Calculated properties

tetragonal strontium nickel hydride (Sr₂NiH₅) in I4mm, No. 107 | hybrid DFT (HSE06) (remark: doubtful: a missing or small moment may come from starting with too little spin, or none) | electronic density of states near the Fermi level (within about 0.4 eV) 0.191 states/eV per atom
Ti2Pt2NiCuAl2 in P-4m2, Zn substituting for Cu, 1 in 4 | DFT (r2SCAN) | electronic density of states near the Fermi level (within about 0.4 eV) 0.545 states/eV per atom